Calculated properties

rhombohedral ordered CdPbS1.5Te0.5 in R3m, no. 160 by DFT-PBEsol (remark: without LO-TO splitting) -> highest Γ-point phonon frequency 276 cm⁻¹
Ir4PdPt3 in I4/mmm by PET-OMat-S (machine-learned potential) -> shear modulus (VRH average) 118.7 GPa, aggregate Young's modulus Y (VRH) 311.1 GPa, elastic constant C11 411.8 GPa, elastic constant C12 188.7 GPa, elastic constant C13 220.4 GPa, elastic constant C33 376.8 GPa
rhombohedral In4BP5 in R3m, no. 160, on the lattice of Ga4BP5 by DFT (r2SCAN) (remark: without LO-TO splitting) -> highest Γ-point phonon frequency 841 cm⁻¹
monoclinic Fe2Pt3Ni in C2/m, no. 12 by DFT (LDA) -> magnetic moment per atom 1.28 μB/atom